Task: estimate the HSE12s result for the (100) surface of LaRh2Si2N (I4/mmm) (8.0 Å film).
Answer: calculated energy gap 0.00 eV

Task: estimate the HSE12s result for ZnCr2GeO6 (R3).
Answer: calculated largest Eg near the Fermi energy 5.315 eV, calculated energy separation between the highest filled and lowest empty states 5.315 eV and largest local magnetic moment (spin contribution) 2.670 μB